First-principles data

Q: What does PBEsol ΔSCF on r²SCAN+rVV10 geometries give for a surface O atom (bonded to Si, and to Mo of the adsorbate; level with the adsorbate-free surface's top heavy atom) beside the adsorbed product of the step O-H* + O-MoCl4* → (O)2MoCl3* + HCl (earlier: MoCl5 binds at O-H and loses Cl as HCl) on non-crystalline SiO$_2$ carrying 4.1 OH per nm² of surface (adsorbate coverage of 0.69 per nm²) (remark: its lab check passed, but had no case like this; one small patch, and a learned potential made the glass; the surface is metastable, as it has a lower form; the product may have lower forms)?
A: The O 1s core ionization energy (relative to the vacuum level of the surface with no adsorbate, calibrated using one experimental peak) is 538.72 eV and the O 1s core-level shift with respect to the substrate line is 0.56 eV.

Q: What does HSE06 ΔSCF on r²SCAN+rVV10 geometries give for a surface O atom (bonded to 2 Hf, and to Ti of the adsorbate; 0.7 Å below the adsorbate-free surface's top heavy atom) beside the adsorbed product of the step O-H* + O-Ti(OiPr)3* → (O)2Ti(OiPr)2* + iPrOH (earlier: Ti(OiPr)4 binds at O-H and loses OiPr as iPrOH) on hydroxylated monoclinic HfO2(-111), with 2.3 terminal OH and 2.3 bridging OH per nm² (coverage 0.76 per nm²) (remark: its lab check passed, but had no case like this; the product may have lower forms)?
A: The O 1s core ionization energy (relative to the vacuum level of the surface with no adsorbate, calibrated using one experimental peak) is 535.07 eV and the O 1s core-level shift with respect to the substrate line is -0.12 eV.